Q: What does r2SCAN, of the electrons alone give for ZrNBr (Pmmn, No. 59)?
A: The birefringence magnitude is 0.519 and the real part of the refractive index is 2.275.